Calculated properties

Palladium incorporated on the nitrogen sublattice (Pd_N) in AlTi2N (P63/mmc, No. 194) was studied in DFT-r2SCAN, where its Pd Bader charge equals -2.19 e, its Pd magnetic moment equals 0 μB, its relaxation volume ΔV_rel equals 23.4 Å^3, its minimum Pd-Ti distance equals 2.23 Å and its minimum Pd-Al distance equals 2.72 Å.